hexagonal ZrWN₂ in P6̄m2, #187, at 7.5 GPa | LDA | DOS near E_F (about ±0.2 eV): 0.257 states/eV per atom
tetragonal Ru₂Co₃Si₁₀ in I4/mmm, #139 | PBE | computed band gap E_g: 0.00 eV
orthorhombic PdNi₆AuIn₄ in Pmm2, #25, +1.6% biaxial strain in the (001) plane | PBE | volume: 17.3 Å3/atom
monoclinic ordered Zr₀.₅Ti₀.₅O₂ in C2/m, #12 | PBEsol | directionally averaged hole effective mass (harmonic mean): 2.622 m₀
GaAlNAs in P3m1, -2.4% biaxial strain in the (0001) plane | PBEsol | DOS near E_F (about ±0.2 eV): 0.166 states/eV per atom | strain energy per atom: 12.38 meV/atom | average in-plane stress (σ_xx + σ_yy)/2 (tensile > 0): -4.878 GPa
rhombohedral scandium oxide (Sc₂O₃) in R3m, #160 | SevenNet-0 (machine-learned potential) | minimum optical phonon frequency ω_min at the Γ point (imaginary modes negative): 132.1 cm^-1
SnSi4C5 in R3m, +1.2% biaxial strain in the (11-20) plane | GFN1-xTB (tight binding) | directionally averaged hole effective mass (harmonic mean): 1.144 m₀ | strain energy per atom: 4.509 meV/atom | average in-plane stress (σ_xx + σ_yy)/2 (tensile > 0): 5.080 GPa
trigonal PbSn in P3m1, #156, on the lattice of PbGe | PBEsol | DOS near E_F (about ±0.2 eV): 0.407 states/eV per atom